Crystal; Symmetry; System; Functional; Result
W2B; I4/mcm; Ir substituting for W, 1 in 16; DFT (PBEsol); near-Fermi-level density of states (DOS, window half-width ≈ 0.4 eV) 0.502 states/eV per atom
SnAlCu₁₄; Amm2; -; r2SCAN meta-GGA; near-Fermi-level density of states (DOS, window half-width ≈ 0.4 eV) 0.289 states/eV per atom
NiAs-type NbS; P6₃/mmc; substitutional Te impurity at the S site (Te_S), 1 in every 18 substituted; SCAN+rVV10; near-Fermi-level density of states (DOS, window half-width ≈ 0.4 eV) 0.602 states/eV per atom
Ti₂TaC₂Si; P-3m1; neutral interstitial N atom (Nᵢ), 48 atoms/cell; HSEsol; near-Fermi-level density of states (DOS, window half-width ≈ 0.4 eV) 0.215 states/eV per atom
SnZrHf; Pnma; -; vdW-DF2; near-Fermi-level density of states (DOS, window half-width ≈ 0.4 eV) 0.839 states/eV per atom
Zr4Zn2In5; P2/m; -; DFT-LDA; near-Fermi-level density of states (DOS, window half-width ≈ 0.4 eV) 0.486 states/eV per atom
NiAs-type AlP; -; -; HSE06 hybrid DFT; near-Fermi-level density of states (DOS, window half-width ≈ 0.4 eV) 0.122 states/eV per atom
YbLiS₂; R-3m; substitutional Te impurity at the S site (Te_S), 1 in every 14 substituted; r2SCAN meta-GGA; near-Fermi-level density of states (DOS, window half-width ≈ 0.4 eV) 2.777 states/eV per atom
Ir5Ge7; I4mm; neutral Ir-on-Ge antisite (5-fold site), 36-atom cell; rev-vdW-DF2; near-Fermi-level density of states (DOS, window half-width ≈ 0.4 eV) 0.455 states/eV per atom
LiSr2Fe2N3; C2/c; neutral N vacancy (3-fold site), 32-atom cell; r2SCAN meta-GGA; "near-Fermi-level density of states (DOS, window half-width ≈ 0.4 eV) 0.166 states/eV per atom; spin polarization near EF 6.25 %; net μ_spin per cell 0.988 μB; maximum local spin moment 2.489 μB"
SnTa₃; Pm-3n; substitutional Mg impurity at the Ta site (Mg_Ta), 1 in every 24 substituted; DFT (PBEsol); near-Fermi-level density of states (DOS, window half-width ≈ 0.4 eV) 0.848 states/eV per atom
Ga₄Pd₃IrLa₂; P-4m2; neutral interstitial Pd (Pdᵢ), 30 atoms/cell; r2SCAN+SOC; near-Fermi-level density of states (DOS, window half-width ≈ 0.4 eV) 0.542 states/eV per atom